Calculated properties

Task: estimate the the study of a defect in HSE06 (with r2SCAN's lattice and size correction) result for N vacancy in ZnGa2SnN4 (Pmn21).
Answer: depth of the deepest anion vacancy level from the nearest band edge (HSE06) 0.12 eV